Computed values

formula, symmetry, system, functional, interatomic distance of the Ni-Ni neighbours stretched most by the load at an average linear strain of 0% [Å], interatomic distance of the Ni-Ni neighbours stretched most by the load at an average linear strain of 0.8% [Å], interatomic distance of the Ni-Ni neighbours stretched most by the load at an average linear strain of 2% [Å], interatomic distance of the Ni-Ni neighbours stretched most by the load at an average linear strain of 4% [Å], interatomic distance of the Ni-Ni neighbours stretched most by the load at an average linear strain of 6% [Å]
NiSi, Pnma, "MnP-type structure, axes b < a < c, in hydrostatic tension", r²SCAN, 2.686, 2.723, 2.774, 2.868, 2.981